When an O atom (neighbours Zn at 1.90 Å (which has 4 O), In at 2.08 Å (4 O), In at 2.15 Å (5 O); 3.02 Å from the defect) at an O vacancy (charge +1; the missing O was bonded to 1 In and 2 Zn; nearest metals In at 1.9 Å, Zn at 2.4 Å, Zn at 2.7 Å, Ga at 3.2 Å and Ga at 3.4 Å) in underdense amorphous InGaZnO4 of density 4.75 g/cm³ is calculated with HSE06 on r²SCAN geometries (remark: a learned potential made the glass; this form is never the stable one in HSE06), the site-projected s spin magnetisation (PAW sphere) is 0.011 electrons and the α minus β p-electron population in the atom's PAW sphere is 0.071 electrons.